DFT results

Crystal & Space group & Theory & Remark & Mixing energy relative to CdTe and CdS in the F$\bar{4}$3m structure [meV atom⁻¹] \\
\hline
tetragonal ordered CdTe$_{0.5}$S$_{0.5}$ & P$\bar{4}$m2 & WC & doubtful: it includes the strain energy of another functional's geometry & 38.07 \\